First-principles data

Formula  Space group  System  Method  Result
Hf2TaNbGe2  Immm  (100) surface, 7.6 Å film  DFT-HSE06  electronic density of states near the Fermi level (within about 0.2 eV) 0.812 states/eV per atom
Cs2K2ZnBi2  R-3m  -  DFT-r2SCAN  elastic tensor component C44 3.65 GPa; Poisson's ratio (Hill) 0.274; v_L (polycrystal) 2.154 km/s; aggregate shear-wave velocity V_S 1.203 km/s; Debye temperature Θ_D from the average sound velocity 108.5 K